Simulation summary

| crystal | symmetry | system | method | result |
|---|---|---|---|---|
| AgCu | P4/mmm | (110) surface, 8.2 Å film | r2SCAN | workfunction 4.36 eV |
| MnCu3O4 | Fmmm | - | HSE06 | D(E) averaged from about 0.4 eV below to about 0.4 eV above EF 0.186 states/eV per atom; near-EF spin polarization 94.16 %; highest spin moment of any atom 3.487 Bohr magnetons |